Simulation summary

dimerized (100) face of Si₀.₅Ge₀.₅ (2×1 reconstruction, every dimer atom singly H-terminated), Si3H8 adsorbed, 1.22 nm² cell | r²SCAN+rVV10 (remark: one random arrangement of the alloy) | shortest Si–H distance between the molecule and the surface (Si in the molecule, H in the surface) 2.74 Å